Computed values

PBEsol at r2SCAN's lattice run on tetragonal hafnium silicate (space group #141), Si–Y complex (Si_Hf–Y_Hf), Cs-symmetric defect, net charge -1 finished: mean bond length d_Si–O from the defect Si to its 4 nearest O atoms (96-atom host supercell, 1×1×1 k-mesh) = 1.796 Å